Computed values

Task: estimate the rev-vdW-DF2 on r²SCAN+rVV10 geometries result for the reaction Si-CH3 + HF → Si-F + CH4 of one molecule with one Si-CH3 bond in hydrogenated amorphous SiCN with 39 atomic percent hydrogen (simulated as Si36N22C28H54) (representative scissile bond of 1.86 Å, attacked Si center bearing 3 N and 1 C, departing C bearing 3 H and 1 Si, angled 109°, 112° and 113° from that bond) (remark: not checked against measurements; the glass is a bond-switching model).
Answer: energy of the unreacted molecule adjacent to the bond vs. the isolated molecule and guest-free glass -0.42 eV

Task: estimate the rev-vdW-DF2 result for Se-substitutional Ge in freestanding ML InSe (remark: a lower bound, as the guest's own compounds aren't counted; not checked against measurements).
Answer: energy of formation when neutral, indium-rich, taking germanium from its diamond-structure crystal 1.68 eV and energy of formation when neutral, selenium-rich, taking germanium from its diamond-structure crystal 2.56 eV

Task: estimate the HSE06 result for Ge on W's site in 2H-WS2 [P63/mmc].
Answer: zero-phonon energy for hole capture at a centre of charge -2 0.91 eV, dFC (hole capture, initial charge state -2) 0.04 eV, luminescence band maximum for radiative capture of a hole by the defect with charge -2 0.87 eV and emission FWHM at 300 K for hole capture in charge state -2 0.11 eV

Q: What does r2SCAN give for Ta [Im-3m] (in shear on (112) along [11-1], other stresses relaxed)?
A: The Cauchy shear stress at 28% shear strain is 12.0 GPa, the Cauchy shear stress at 31.5% shear strain is 13.0 GPa, the Cauchy shear stress at 35% shear strain is 13.8 GPa, the Cauchy shear stress at 38.5% shear strain is 14.2 GPa, the Cauchy shear stress at 42% shear strain is 14.3 GPa and the Cauchy shear stress at 45.5% shear strain is 14.0 GPa.

Task: estimate the LAK on r²SCAN geometries result for an O atom (bonded to 3 Ga; 2.60 Å from the defect) at an O vacancy holding one H (charge -1; as H on metal; the missing O was bonded to 2 Ga and 2 Zn; nearest metals Ga at 1.1 Å, Ga at 1.7 Å, Zn at 2.5 Å, Ga at 3.2 Å and Zn at 3.4 Å) in a-GaZnO (Ga:Zn = 2:1) (remark: such values missed their lab check; a learned potential made the glass; metals trap two of the electrons, and in HSE06 such forms are almost never as stable as charge +1; includes a lasting rearrangement of the glass).
Answer: ¹⁷O NMR quadrupolar coupling parameter C_Q 4.93 MHz

Q: What does r2SCAN give for Ti on W's site in W [Im-3m]?
A: The relaxation volume in a 216-site supercell is -0.5 Å³, the d_min(defect–W) is 2.75 Å and the Bader net charge of the titanium atom forming the defect is 1.29 e.

Q: What does CCSD(T)//ωB97X-D3(BJ) give for the gas-phase dissociative electron attachment e⁻ + HfF3(OH) → HfF3⁻ + OH (remark: not checked against measurements)?
A: The minimum energy thermochemically required for the reaction at 0 K is 4.49 eV.

Task: estimate the rev-vdW-DF2 result for CdI2-type CoO2 (remark: has imaginary modes; open d shells are described poorly without a U).
Answer: maximum phonon frequency without LO-TO splitting 577 cm^-1, zero-point energy 0.073 eV per atom and lattice vibrational entropy at T = 298 K per mol of formula units 47.7 J/(mol K)

Q: What does r²SCAN ΔSCF give for an antimony–tin defect pair (Sb_Si–Sn_Si) in c-Si (charge +1, atom: Si with 3 Si at 2.34 to 2.35 Å and 1 Sb at 2.54 Å, 2.5 Å from the defect) (remark: such values missed their lab check; one k-point can split like atoms by about 0.3 eV; the frozen core may make Si's shifts 10 to 20% too large)?
A: The binding-energy shift of the Si 2p photoemission peak from its position in the defect-free material is 0.57 eV, the initial-state contribution to the Si 2p core-level shift relative to the perfect crystal is 0.62 eV and the core-hole screening component of the silicon 2p XPS chemical shift vs. the defect-free crystal is -0.05 eV.

Task: estimate the r²SCAN with semicore states result for a Zn atom (bonded to 5 O at 1.98 to 2.22 Å) in low-density a-InGaZnO4 (ρ = 4.75 g/cm³) (quenched sample no. 6, free of defects) (remark: such values missed their lab check; a learned potential made the glass).
Answer: ⁶⁷Zn quadrupole coupling constant (C_Q) 18.0 MHz

Task: estimate the PBEsol result for C randomly substituted for N in cubic ZrN [Fm-3m] (24% of N sites, equivalent to 12.0 per 100 total lattice sites).
Answer: typical C–C NN distance 3.25 Å, typical separation of C from its nearest N neighbour 3.23 Å, typical separation of C from its nearest Zr neighbour 2.27 Å, typical N–N NN distance 3.21 Å, typical separation of N from its nearest Zr neighbour 2.28 Å and typical Zr–Zr NN distance 3.22 Å

Task: estimate the scalar-relativistic r²SCAN result for an isolated pair of neutral Al and W atoms (lowest electronic state found, spin-unrestricted).
Answer: expectation value of the S² operator with the atoms 0.6 Å apart 0.81, expectation value of the S² operator with the atoms 0.7 Å apart 0.78, expectation value of the S² operator with the atoms 0.8 Å apart 0.87, expectation value of the S² operator with the atoms 0.9 Å apart 0.77, expectation value of the S² operator with the atoms 1 Å apart 0.77 and expectation value of the S² operator with the atoms 1.1 Å apart 3.77

Task: estimate the r²SCAN with semicore states result for an In atom (bonded to 6 O at 2.13 to 2.32 Å) in amorphous multicomponent oxide with In, Ga and Zn cations in a mole ratio of 5:1:3 (quenched sample no. 4, free of defects) (remark: such values missed their lab check, which had only other elements; a learned potential made the glass).
Answer: ¹¹⁵In NQCC (C_Q) 116 MHz

Task: estimate the ωB97M-V/SMD//B3LYP-D4 result for the third transition state in the aqueous cleavage of the Ge-Ge bond of Ge(GeH3)F2-GeH3 (a cluster model of germanium) by OH⁻ (3 further explicit waters, etchant at 1 mol/L, associative path; at this point: H transfer).
Answer: intrinsic atomic orbital (IAO) charge on the Ge center 1.41 e and IAO charge on the leaving Ge -0.12 e

Q: What does RPBE give for Rh adatom at a close-packed Cu(100) step (remark: the adatom is metastable, as it's lower once it enters or rearranges the surface)?
A: The total-energy difference, adatom at the base of the step minus adatom on the terrace is -0.445 eV.

Task: estimate the transition-state theory on ωB97M-V//r²SCAN+rVV10 with a CCSD(T) cluster correction result for the reaction Si2H6(g) + H* → Si2H5* + H2(g) (exchange with a surface group; the molecule's Si atom gives one of its own H atoms to the leaving group, and takes the surface's) at a surface Ge atom on H-passivated Ge(111) (1.25 nm² simulation cell) (remark: not checked against measurements).
Answer: log10 of the number of barrier crossings per second per free site from the gas at 1 Torr, 300 °C -13.7, log10 of the number of barrier crossings per second per free site from the gas at 1 Torr, 400 °C -11.0, log10 of the number of barrier crossings per second per free site from the gas at 1 Torr, 500 °C -9.0, common logarithm of the rate constant in s⁻¹ for the adsorbed reactant to cross the barrier at 300 °C -6.0, common logarithm of the rate constant in s⁻¹ for the adsorbed reactant to cross the barrier at 400 °C -3.1 and common logarithm of the rate constant in s⁻¹ for the adsorbed reactant to cross the barrier at 500 °C -0.9

Q: What does PBE0-D3(BJ)//ωB97X-D3(BJ) give for the gas-phase dissociative electron attachment e⁻ + InMe(OEt) → InMe + OEt⁻ (remark: not checked against measurements)?
A: The minimum energy thermochemically required for the reaction at 0 K is 0.28 eV.

Task: estimate the r²SCAN+rVV10 result for bis(ethylcyclopentadienyl)ruthenium adsorbed on a full inhibitor layer of butylphosphonic acid (bound by BuPO3H2 + OH* → PC4H10O3* + H2O; 4.7 per nm²), less one molecule per cell, on a-Ta2O5 (4.7 OH/nm²) (1.27 nm² periodic slab model) (remark: one patch of a glass that a learned potential made; the reference layer relaxed to a lower form; the slab has a lower form).
Answer: shortest H(molecule)–H(inhibitor) distance 2.00 Å, h(Ru) of the precursor above the uppermost heavy atom of the unperturbed layer 1.0 Å and sum of the Bader net atomic charges over the adsorbed molecule 0.01 e

Task: estimate the optB88-vdW//rev-vdW-DF2 result for cyclo[CCH(O)CH2CHCHCH]* + O* → cyclo[CCH(O)CHCHCHCH]* + OH* on Ru(10-11) (remark: not checked against measurements).
Answer: ΔE of reaction with adsorbates at infinite separation 0.15 eV

Q: What does ωB97M-V//ωB97X-D3(BJ) give for the gas-phase unimolecular decomposition of the ScF3 cation to ScF2 + F⁺ (remark: not checked against measurements)?
A: The energy change on dissociation at 0 K is 11.22 eV.

Task: estimate the optB88-vdW//rev-vdW-DF2 result for CH3CH(CH3)NC(CH3)NC(CH3)CH3(ads) on NiAl(110) with Al/Ni termination (remark: the same calculation in rev-vdW-DF2 missed its lab check on binding energies).
Answer: harmonic Gibbs free energy of adsorption at 10 Pa and 200 °C -0.10 eV, harmonic Gibbs free energy of adsorption at 10 Pa and 300 °C 0.24 eV and harmonic Gibbs free energy of adsorption at 10 Pa and 400 °C 0.58 eV

Q: What does r2SCAN give for the P21/c monoclinic phase of Hf0.5Zr0.5O2 with Si dopants occupying 6.25% of cation sites (Hf15Zr15Si2O64 SQS supercell, one configuration, matched to the polar phase's (111) plane at -3% biaxial strain, own lowest-energy orientation) (remark: not checked against measurements; the monoclinic phase is strongly distorted)?
A: The min(apc, bpc, cpc) is 5.019 Å, the intermediate edge length of the pseudocubic cell is 5.144 Å and the length of the longest pseudocubic cell edge is 5.361 Å.

Q: What does HSE06+D3(BJ)//r²SCAN+rVV10 give for 4H-SiC(0001), with one H on each top Si atom (remark: a thin slab's edges, which may be those of its other face)?
A: The valence band maximum relative to the vacuum level is -6.49 eV and the conduction band minimum relative to the vacuum level is -3.07 eV.

Q: What does r²SCAN with a full core hole give for an O atom (neighbours Ga at 1.83 Å (which has 4 O), Ga at 1.92 Å (4 O), In at 2.12 Å (5 O); 3.94 Å from the defect) at an O vacancy (charge +2; the missing O was bonded to 1 In and 2 Ga; nearest metals Ga at 1.7 Å, Ga at 1.8 Å, In at 2.1 Å, Ga at 3.0 Å and Ga at 3.2 Å) in a-InGaO (In:Ga = 1:1) (remark: such values missed their lab check; a learned potential made the glass)?
A: The O K-edge onset energy relative to that of the same atom in the defect-free cell is 0.39 eV and the shift in the center of gravity of the O K-edge absorption relative to the same atom without the defect is -0.32 eV.